First-principles data

* C$_2$H$_2$* → CHC* + H* on Ru(0001): r2SCAN+rVV10//rev-vdW-DF2 (remark: not checked against measurements) reaction energy (each species adsorbed separately) -0.15 eV
* SiH$_2$* → SiH* + H* on Mo(110): optB88-vdW//rev-vdW-DF2 (remark: not checked against measurements) reaction energy (each species adsorbed separately) -0.39 eV
* fluorinated monoclinic HfO2(001), with 7.6 bridging F per nm², etch step HF(g) → F (on 1 Hf) + H (on 1 O) (HF splitting its H-F bond, starting over Hf and O), 1.06 nm² cell: RPBE//r2SCAN+rVV10 (remark: not checked against measurements; the surface is metastable, as it has a lower form) reaction energy (from the separated reactants to the product) -0.98 eV
* pristine Cu(111), reaction HfCp(NMe2)3 → C11H22HfN3* + H* (by C-H scission; HfCp(NMe2)3 = (cyclopentadienyl)tris(dimethylamido)hafnium) at a full inhibitor layer of methanesulfonic acid (bound by MeSO3H → CH3SO3* + ½ H2; 5.4 per nm²), less one molecule per cell,, cell footprint 1.48 nm²: rev-vdW-DF2//r2SCAN+rVV10 (remark: not checked against measurements; the inhibitors move aside, over an unknown barrier; the reference layer relaxed to a lower form) reaction energy (from the separated reactants to the adsorbed products) -0.85 eV
* Al–I bond cleavage (Al(CH$_3$CH(CH$_2$)CH$_3$)3I* → Al(CH$_3$CH(CH$_2$)CH$_3$)3* + I*) on the Al/Sc termination of Al$_3$Sc(111): RPBE//rev-vdW-DF2 (remark: this method puts whole depositions too far uphill; an adsorbate has partly split) reaction energy (each species adsorbed separately) -0.17 eV
* reaction Rh(cod)* → Rh(cyclo[CH2CH2CHCHCH2CHCHCH])* + H* on Rh(111) precovered with 4.0 N per nm², 1.01 nm² cell, cod: 1,5-cyclooctadiene: optB88-vdW//rev-vdW-DF2 (remark: this method puts whole depositions too far uphill) reaction energy (each species adsorbed separately) 0.62 eV
* amorphous SiO2 with 4.1 Si-CH3 per nm², reaction BuSH → SBu* + H* (by S-H scission, opening one of the surface's Si-O bonds; BuSH = butanethiol), 1.45 nm² cell: rev-vdW-DF2//r2SCAN+rVV10 (remark: not checked against measurements; may include the release of crowding strain; one patch of a glass that a learned potential made; the slab may have a lower form) reaction energy (from the separated reactants to the adsorbed products) -0.04 eV
* reaction iPr-dad* → CH3CH(CH3)NCHCHNC(CH3)CH3* + H* on Al/Ni-terminated NiAl(110), iPr-dad: 1,4-diisopropyl-1,4-diazabutadiene: RPBE//rev-vdW-DF2 (remark: not checked against measurements) reaction energy (each species adsorbed separately) 0.23 eV
* decomposition of adsorbed W(CH$_3$)$_2$(CH) to adsorbed W(CH$_3$)$_2$ and adsorbed CH on the W(110) surface: optB88-vdW//rev-vdW-DF2 (remark: this method puts whole depositions too far uphill) reaction energy (each species adsorbed separately) -0.44 eV
* surface reaction Al(N(CH$_3$)$_2$)3I(ads) → Al(N(CH$_3$)$_2$)3(ads) + I(ads) on aluminum-terminated γ-TiAl(110): rev-vdW-DF2 (remark: this method puts whole depositions too far uphill) reaction energy (each species adsorbed separately) -0.16 eV
* reaction Ni(dmap)* + O* → Ni(CH3N(CH3)CH2C(CH3)O)* + OH* on Ni(111), dmap: 1-dimethylamino-2-propoxide: optB88-vdW//rev-vdW-DF2 (remark: this method puts whole depositions too far uphill) reaction energy (each species adsorbed separately) 0.35 eV
* reaction MoCp(NH)* → Mo(Cp)* + NH* on Mo/N-terminated β-Mo2N(001): RPBE//rev-vdW-DF2 (remark: this method puts whole depositions too far uphill) reaction energy (each species adsorbed separately) 0.47 eV